Calculated properties

We ran r2SCAN on monoclinic Hf<sub>0.5</sub>Zr<sub>0.5</sub>O<sub>2</sub> of space group P21/c doped with La at a 6.25% cation-site fraction and Cl at a 3.12% anion-site fraction (fully relaxed, single Hf<sub>15</sub>Zr<sub>15</sub>La<sub>2</sub>O<sub>62</sub>Cl<sub>2</sub> SQS) and found that its one third of the trace of the static dielectric tensor at fixed strain is 20.3, its minimum principal static dielectric constant (clamped, constant strain) is 17.2, its middle principal static relative permittivity at fixed strain is 21.4 and its largest principal low-frequency dielectric constant, clamped (fixed strain) is 22.3.
When gaseous Zr(NH2)2 (name: diamidozirconium) is calculated with binary-encounter-Bethe (BEB) theory on G0W0 levels//ωB97X-D3(BJ) (remark: not checked against measurements; a ground state's spin is unsure; spin-contaminated), the total electron-impact ionization cross section at 50 eV is 12.5 Å², the total electron-impact ionization cross section at 70 eV is 12.6 Å², the total electron-impact ionization cross section at 100 eV is 11.9 Å², the total electron-impact ionization cross section at 200 eV is 9.16 Å², the total electron-impact ionization cross section at 500 eV is 5.28 Å² and the total electron-impact ionization cross section at 1000 eV is 3.18 Å².
When AlH3(N(CH3)3) adsorbed on Al/Rh-terminated RhAl(110) precovered with 15.8 Al per nm² (1.01 nm² of surface per periodic cell) is calculated with rev-vdW-DF2 (remark: the surface itself rearranges; an adsorbed state may be short-lived), the net adsorbate charge (Bader partitioning of the electron density) is -0.52 e, the ΔΦ<sub>ads</sub> is -1.29 eV and the ω<sub>max</sub> of the adsorbate (harmonic) is 3048 cm^-1.
When an ordered monolayer of the silanetriol C12H25F3O3Si (O-H* + R-Si(OH)3 → O-Si(OH)2R* + H2O, R = 12,12,12-trifluorododecyl) on β-Si<sub>3</sub>N<sub>4</sub>(0001) terminated with 6.0 OH nm⁻² and 6.0 NH nm⁻² (areal density 2 nm⁻², 1-molecule supercell) is calculated with rev-vdW-DF2 (remark: this kind of calculation missed its lab check; such changes were mostly too negative; the silanes aren't cross-linked), the ΔΦ (vacuum level shift, no band bending) is -0.28 eV.
We ran RPBE on Pd_4 on F-terminated TiN(111), F filling every site of the next N layer (lowest-energy geometry found, no chemical reaction with the support) (remark: the same calculation in r2SCAN+rVV10 missed its lab check; rests on an intact structure that is metastable against reacting with the surface; an idealized termination) and found that its average binding energy per atom of the supported cluster, free-atom reference (positive = bound) is 1.44 eV and its fragmentation energy, N → 2 + 2 atoms, both fragments adsorbed is 3.59 eV.
When Cd on Ga's site next to a vacancy of N in wurtzite GaN [P63mc] (charge +1, spin 1/2, about Cs symmetry) is calculated with r2SCAN on HSE06 geometries (remark: this charge is never the stable one), the summed spin population Σρ(Cd) is 0.16 electrons, the summed spin population Σρ(Ga) is 0.43 electrons and the summed spin population Σρ(N) is 0.40 electrons.
We ran a mean-field microkinetic model on r2SCAN+rVV10//rev-vdW-DF2 (worse than guessing on published processes) on thermal ALD Mo<sub>2</sub>N from MoO<sub>2</sub>Cl<sub>2</sub> + H<sub>2</sub> + NH<sub>3</sub> (in that order) on Mo/N-terminated β-Mo<sub>2</sub>N(001) (doses: 10 Pa for 2 s then 100 Pa for 10 s then 100 Pa for 10 s, with 5 s purges) (remark: this model missed its lab check; the model lacks some of a nitride's states, so a lack of growth may be false; saturation is unsure, as dense layers rebuild the surface; no growth of Mo2N; that may be false, as this functional puts deposition too far uphill) and found that its net growth per cycle of molybdenum at a deposition temperature of 100 °C is 0.00 atoms/nm², its net growth per cycle of nitrogen at a deposition temperature of 100 °C is 0.00 atoms/nm², its net growth per cycle of molybdenum at a deposition temperature of 200 °C is 0.00 atoms/nm², its net growth per cycle of nitrogen at a deposition temperature of 200 °C is 0.00 atoms/nm², its net growth per cycle of molybdenum at a deposition temperature of 300 °C is 0.00 atoms/nm² and its net growth per cycle of nitrogen at a deposition temperature of 300 °C is 0.00 atoms/nm².
When a hydrogen–lanthanum defect pair (H<sub>i</sub>–La<sub>Zr</sub>) in hafnium zirconate [Pc, No. 7] (polar orthorhombic phase, Hf and Zr in alternate (001) planes, charge +1, spin 1/2, about C1 symmetry, nucleus: O with 1 O at 2.07 Å, 1 Hf at 2.08 Å, 1 Zr at 2.12 Å and 1 La at 2.31 Å, with the most spin) is calculated with r2SCAN on HSE06 geometries (remark: a lower, rearranged state exists), the C<sub>Q</sub>(¹⁷O) is -7.97 MHz and the spin density integrated over the atom's Voronoi cell is 0.487 electrons.
We ran PBEsol on random substitution of silicon by magnesium in nickel monosilicide [Pnma, No. 62] (24% of Si sites, equivalent to 12.0 per 100 total lattice sites) (remark: a cell changed shape, which a film might not allow) and found that its ρ is 5.75 g/cm³ and its (V − V<sub>perfect</sub>)/V<sub>perfect</sub> at equal number of lattice sites (uncertainty ≥ 0.5 pp) is 4.7 %.
We ran rev-vdW-DF2 on an ordered monolayer of the thiol C4H10S (R-SH → RS* + ½ H2, R = butyl) on bare Nb(110) (4.34 molecules per nm², 1 per cell) and found that its number of gauche dihedrals in the tail chains is 0 per cell, its avg. no. of bonds to substrate is 4 per molecule and its mean bond length between adsorbate S and surface Nb is 2.59 angstrom.
When the first transition state for acid hydrolysis with H<sub>3</sub>O⁺ of the InAs cluster model In(OH)<sub>2</sub>(H<sub>2</sub>O)-AsH<sub>2</sub> at its In-As bond, in water (2 further explicit waters, etchant at 1 mol/L, hydrolysis; at this point: 3 H transfers) is calculated with ωB97M-V/SMD//B3LYP-D4, the In-As Wiberg bond order (bond to the leaving group) is 0.80, the IAO charge on the central In atom is 1.44 e and the IAO charge on the leaving As is 0.11 e.
When Si_i near the SiO<sub>2</sub>/Si<sub>3</sub>N<sub>4</sub> interface (6.6 Å deep into amorphous Si<sub>3</sub>N<sub>4</sub> (interface 2), Q = +4 bonded to 4 N, Q = -2 bonded to 1 H + 2 N + 1 Si) is calculated with HSE06 (remark: one site in one model; a metastable level; includes a wider rearrangement of the stack; its rebonding leaves an atom further out short of a bond; the defect moves or rebonds away from this site; not converged with the cell's size; this method missed its lab check; includes rebonding), the ε<sub>vert</sub>(+3→+4) − E<sub>VBM</sub>(a-Si<sub>3</sub>N<sub>4</sub>) is -0.93 eV, the energy gained by relaxing the defect in charge state +4 from the geometry of charge state +3 is 2.12 eV and the configuration-coordinate difference ΔQ between the +4 and +3 charge states is 8.3 amu^½ Å.
When an O atom (bonded to 3 In and 1 Zn at 1.99 to 2.33 Å) in amorphous In-Zn-O with In:Zn = 2:1 (non-defective cell, melt-quench realization 7) is calculated with HSE06 on r2SCAN geometries (remark: such values missed their lab check; a learned potential made the glass), the C_Q(¹⁷O) is -3.13 MHz.
When the cobalt interstitial (Co<sub>i</sub>) in InAl<sub>3</sub>P<sub>4</sub> [P-43m, No. 215] (alloy with ordered site occupancies) is calculated with HSE06 (remark: a lower state may be missing; this method missed its lab check), the most positive stable charge state is 2 e and the minimum stable charge state is 0.00 e.
We ran LC-ωPBE-D3(BJ)/SMD//B3LYP-D4 on the aqueous cleavage of the Ge-O bond of Ge(GeH3)2(OH)-OGeH3 (a cluster model of germanium's native oxide) by acid hydrolysis with H3O⁺ (extra explicit waters: 3, etchant: 1 M, mechanism: associative) (remark: this method missed its lab check) and found that its free energy of activation ΔG<sub>act</sub> (25 °C, max. rise from reactants or any prior minimum) is 36.3 kJ/mol and its log10(k<sub>Eyring</sub>/s⁻¹) per bond at 25 °C with 1 mol/L etchant is 6.4.
We ran r2SCAN on vacancy-assisted gallium migration in pentatitanium trisilicide [P6<sub>3</sub>/mcm, No. 193] (Ti-site substitutional–vacancy pair, vacancy also on the Ti site) (remark: not checked against measurements) and found that its binding energy of the solute–vacancy pair (positive values mean binding) is 0.22 eV.